DFT results

r²SCAN run on In-Ga-O in the amorphous phase (In:Ga at. ratio 2:1), Ga atom (neighbours O at 1.90, 1.95, 1.97, 2.00, 2.14 and 2.22 Å; nearest metal Ga at 2.89 Å; 2.63 Å from the defect) at interstitial H (charge +1; as a hydroxyl; nearest metals In at 2.6 Å, Ga at 2.6 Å, In at 2.7 Å, In at 2.8 Å and In at 3.5 Å) (remark: not checked against measurements; a learned potential made the glass; without the cell's charged background, about 0.2 eV higher per unit of positive charge; with the core hole its sign may differ) finished: initial-state Ga 1s binding-energy shift (relative to its element's mean in the defect-free film) = 0.16 eV, initial-state Ga 1s binding-energy shift (relative to the same atom without the defect) = 0.29 eV
r2SCAN ΔSCF on HSE06 geometries run on SiO₂ layer on the (110) surface of silicon, Si atom (bonded to 4 Si at 2.37 to 2.54 Å; 1.4 Å from the defect's centre; 0.3 Å into the Si from the interface) at an O vacancy (charge 0; 0.9 Å into the amorphous SiO2 from the interface) in a stack (remark: atoms' shifts narrowly missed their lab check; one small model of the interface; the frozen core made Si's shifts 12% too large in test molecules) finished: core-level Si 2p binding-energy shift (relative to the same atom without the defect) = -0.63 eV